{"compound": "Cd4Te3Se", "space_group": "P-43m", "system": "(110) surface, ending in Cd over 2 Te, from the bulk band edges", "method": "HSE06", "CBM depth below vacuum [eV]": 4.43}